{"compound": "Cs2MnP2O7", "space_group": "Pnma", "method": "r²SCAN+U", "CBM effective mass [mₑ]": 0.50}
{"compound": "monoclinic PRh4Si3", "space_group": "Pm", "method": "DFT (r2SCAN)", "mean atomic volume [Å^3/atom]": 14}